DFT results

We ran DFT (r2SCAN) on Nb8Pd in I4/mmm, tetragonal and found that its hyperbolic bandwidth is 0.00 eV and its mean imaginary dielectric constant ε₂ due to interband transitions at wavelengths of 800 to 2500 nm is 71. We ran DFT (r2SCAN) on DyWC2 in Pnma and found that its mean Bader atomic volume of dysprosium is 13.7 Å^3, its mean Bader atomic volume of tungsten is 12.9 Å^3 and its mean Bader atomic volume of carbon is 12.7 Å^3.